Calculated properties

HSEsol predicts that the (010) surface of CsLiCdO2 in P-1 (5.6 Å film) has a theoretical E_gap of 2.63 eV.